DFT results

formula & case & theory & remark & ⁷¹Ga QCC (C_Q) [MHz] \\
\hline
amorphous InGaZnO4 & Ga atom (bonded to 4 O and 1 H; to 4 O without the defect; 1.68 Å from the defect) at an O vacancy holding two H (charge 0; as two H on metals; the missing O was bonded to 2 Ga and 1 Zn; nearest metals Ga at 1.9 Å, Zn at 2.1 Å, Ga at 2.5 Å, Ga at 3.1 Å and Zn at 3.4 Å) & LAK on r2SCAN geometries & such values missed their lab check; a learned potential made the glass & 15.2 \\